Computed values

* adsorbed Ni(CO) on the Ni-terminated δ-phase Ni2Si(100) slab (lattice parameters b < a < c) with a preadsorbed Si coverage of 15.3 nm⁻², 1.05 nm² cell: rev-vdW-DF2 shortest Ni-Si distance (adsorbate Ni, surface Si) 2.18 Å, d(Ni–C) in the adsorbate 1.78 Å, d(C–O) in the adsorbate 1.15 Å
* Ni(CH2CHCH2)(CH2CHCH) adsorbed on Ni/Si-terminated NiSi(010) (axes b < a < c): rev-vdW-DF2 shortest Ni-Si distance (adsorbate Ni, surface Si) 2.37 Å, shortest bond between an Ni atom of the adsorbate and an Ni atom of the surface 2.48 Å, shortest C-Si distance (adsorbate C, surface Si) 1.88 Å, length of the longest Ni-C bond within the adsorbed species 2.16 Å, maximum C-C bond length within the adsorbate 1.51 Å